Simulation summary

| Compound | Symmetry | Theory | Remark | Result |
|---|---|---|---|---|
| B8 magnesium telluride | - | HSE06 + spin-orbit coupling | - | undoped conductivity over relaxation time (a, 600 K) 2.4e-05 ×10¹⁸ per Ω m s; undoped conductivity over relaxation time (a, 900 K) 0.0027 ×10¹⁸ per Ω m s; undoped conductivity over relaxation time (c, 600 K) 4.5e-05 ×10¹⁸ per Ω m s; undoped conductivity over relaxation time (c, 900 K) 0.0045 ×10¹⁸ per Ω m s |
| TeSe3O | P1 | r2SCAN + spin-orbit coupling | The undoped crystal's own electrons and holes change the coefficient by 10 μV/K or more up to 10¹⁸ per cm³ at 900 K, and the second set's often at heavier doping and lower temperature too. Those values hang on the gap, and on giving electrons and holes the same relaxation time. r2SCAN usually makes a gap too narrow. HSE06 gives these bands a gap of 1.97 eV | undoped conductivity over relaxation time (900 K) 0.0012 ×10¹⁸ per Ω m s |
| TeS2 | C2 | r2SCAN + spin-orbit coupling | - | undoped conductivity over relaxation time (600 K) 4.6e-05 ×10¹⁸ per Ω m s; undoped conductivity over relaxation time (900 K) 0.0052 ×10¹⁸ per Ω m s |
| ScSe2 | C2/m | r2SCAN + spin-orbit coupling | The undoped crystal's own electrons and holes change the coefficient by 10 μV/K or more up to 10¹⁹ per cm³ at 600 K and up to 10¹⁹ at 900 K, and the second set's often at heavier doping and lower temperature too. Those values hang on the gap, and on giving electrons and holes the same relaxation time. r2SCAN usually makes a gap too narrow. HSE06 gives these bands a gap of 0.87 eV | undoped conductivity over relaxation time (third, 300 K) 0.00033 ×10¹⁸ per Ω m s; undoped conductivity over relaxation time (third, 600 K) 0.042 ×10¹⁸ per Ω m s; undoped conductivity over relaxation time (third, 900 K) 0.30 ×10¹⁸ per Ω m s |
| KSmTe2 | R-3m | DFT-HSE06 | - | undoped conductivity over relaxation time (a, 900 K) 0.00014 ×10¹⁸ per Ω m s; undoped conductivity over relaxation time (c, 900 K) 4.2e-05 ×10¹⁸ per Ω m s |
| Bi2Ca | Cmcm | r2SCAN + spin-orbit coupling | The undoped crystal's own electrons and holes change the coefficient by 10 μV/K or more up to 10²¹ per cm³ at 300 K, up to 10²¹ at 600 K and up to 10²¹ at 900 K, and the second set's often at heavier doping and lower temperature too. Those values, of which some even have their sign reversed, hang on the overlap, and on giving electrons and holes the same relaxation time. r2SCAN can close a real gap | undoped conductivity over relaxation time (300 K) 220 ×10¹⁸ per Ω m s; undoped conductivity over relaxation time (600 K) 210 ×10¹⁸ per Ω m s; undoped conductivity over relaxation time (900 K) 210 ×10¹⁸ per Ω m s |
| niobium subcarbide | P-3m1 | r2SCAN + spin-orbit coupling | The undoped crystal's own electrons and holes change the coefficient by 10 μV/K or more up to 10²¹ per cm³ at 300 K, up to 10²¹ at 600 K and up to 10²¹ at 900 K, and the second set's often at heavier doping and lower temperature too. Those values, of which some even have their sign reversed, hang on the overlap, and on giving electrons and holes the same relaxation time. r2SCAN can close a real gap. HSE06 gives these bands no gap | undoped conductivity over relaxation time (a, 300 K) 170 ×10¹⁸ per Ω m s; undoped conductivity over relaxation time (a, 600 K) 180 ×10¹⁸ per Ω m s; undoped conductivity over relaxation time (a, 900 K) 200 ×10¹⁸ per Ω m s; undoped conductivity over relaxation time (c, 300 K) 200 ×10¹⁸ per Ω m s; undoped conductivity over relaxation time (c, 600 K) 210 ×10¹⁸ per Ω m s; undoped conductivity over relaxation time (c, 900 K) 230 ×10¹⁸ per Ω m s |
| RhSbSe | P213 | HSE06 + spin-orbit coupling | - | undoped conductivity over relaxation time (600 K) 0.00032 ×10¹⁸ per Ω m s; undoped conductivity over relaxation time (900 K) 0.023 ×10¹⁸ per Ω m s |
| Hf2SeS3 | P-3m1 | r2SCAN + spin-orbit coupling | The undoped crystal's own electrons and holes change the coefficient by 10 μV/K or more up to 10¹⁸ per cm³ at 900 K, and the second set's often at heavier doping and lower temperature too. Those values hang on the gap, and on giving electrons and holes the same relaxation time. r2SCAN usually makes a gap too narrow. HSE06 gives these bands a gap of 1.44 eV | undoped conductivity over relaxation time (a, 600 K) 0.00041 ×10¹⁸ per Ω m s; undoped conductivity over relaxation time (a, 900 K) 0.022 ×10¹⁸ per Ω m s; undoped conductivity over relaxation time (c, 600 K) 0.00036 ×10¹⁸ per Ω m s; undoped conductivity over relaxation time (c, 900 K) 0.016 ×10¹⁸ per Ω m s |
| Ag2MgGeTe4 | I-42m | r2SCAN + spin-orbit coupling | The undoped crystal's own electrons and holes change the coefficient by 10 μV/K or more up to 10¹⁸ per cm³ at 300 K, up to 10¹⁹ at 600 K and up to 10²⁰ at 900 K, and the second set's often at heavier doping and lower temperature too. Those values, of which some even have their sign reversed, hang on the gap, and on giving electrons and holes the same relaxation time. r2SCAN usually makes a gap too narrow. HSE06 gives these bands a gap of 0.60 eV | undoped conductivity over relaxation time (300 K) 0.016 ×10¹⁸ per Ω m s; undoped conductivity over relaxation time (600 K) 0.31 ×10¹⁸ per Ω m s; undoped conductivity over relaxation time (900 K) 1.2 ×10¹⁸ per Ω m s |
| TiGeO4 | Cmmm | r2SCAN + spin-orbit coupling | - | undoped conductivity over relaxation time (a, 900 K) 0.00012 ×10¹⁸ per Ω m s; undoped conductivity over relaxation time (b, 900 K) 0.00010 ×10¹⁸ per Ω m s; undoped conductivity over relaxation time (c, 900 K) 0.00017 ×10¹⁸ per Ω m s |
| SnAg2TeS2 | Imm2 | r2SCAN + spin-orbit coupling | The undoped crystal's own electrons and holes change the coefficient by 10 μV/K or more up to 10¹⁹ per cm³ at 600 K and up to 10¹⁹ at 900 K, and the second set's often at heavier doping and lower temperature too. Those values, of which some even have their sign reversed, hang on the gap, and on giving electrons and holes the same relaxation time. r2SCAN usually makes a gap too narrow. HSE06 gives these bands a gap of 0.94 eV | undoped conductivity over relaxation time (c, 300 K) 0.0011 ×10¹⁸ per Ω m s; undoped conductivity over relaxation time (c, 600 K) 0.11 ×10¹⁸ per Ω m s; undoped conductivity over relaxation time (c, 900 K) 0.59 ×10¹⁸ per Ω m s |